BiCoOsO6 (P312) by r2SCAN+U -> ΔE_f -1.24 eV atom⁻¹
La2YSnC (P4/mmm), Mössbauer signal from 119Sn nuclei by r2SCAN -> tin isomer shift referenced to SnO2 or CaSnO3 1.77 mm/s, quadrupole splitting ΔE_Q of Sn 0.57 mm/s, electric field gradient V_zz at Sn -6.93 ×10²¹ V/m², electric field gradient asymmetry η at the tin nucleus 0.00
C12H16B2CaO6 (P-1) by r2SCAN+rVV10 -> C45 0.7 GPa, C46 0.6 GPa, C56 -1.8 GPa
Cu2Ag7 (I4/mmm) by r2SCAN -> absorptive part of the interband relative permittivity at 3 eV 3.6, absorptive part of the interband relative permittivity at 5 eV 4.0
BaZn2AlSi (I4mm) by r2SCAN -> NN Al–Si separation 2.59 angstrom, NN Zn–Si separation 2.62 angstrom, NN Ba–Si separation 3.41 angstrom
ScNb5Ru6 (P2/m) by r2SCAN -> absorptive part of the interband relative permittivity at 3 eV 29, absorptive part of the interband relative permittivity at 5 eV 16
C16H14S4 (P2_1/c) by r2SCAN+rVV10 -> splitting of the top two valence bands 0.00 eV
Mn6Co5Pt (Immm) by r2SCAN -> theoretical electronic band gap 0.00 eV